formula	space group	case	functional	ΔE relative to the Immm ordered structure (43% unlike pairs) [meV/atom]
Pb5Sn2Se7	Immm	Immm order with 48% unlike pairs	PBEsol	0.117